Computed values

According to BEEF-vdW, on RPBE's structures, VTi4Si3 (0001) [P-31m] (slab: large) has a ΔE_ads of H* (DFT, BEEF-vdW) of -1.29 eV, a BEEF-vdW adsorption energy of OH of -2.38 eV and a BEEF-vdW adsorption energy difference E_ads(H) − E_ads(OH) of 1.09 eV.
At the r²SCAN+U level, Mo2Ca3O7 [Cmc21] shows a site magnetic moment (max.) of 1.03 μB and a μ0M of 0.00 T.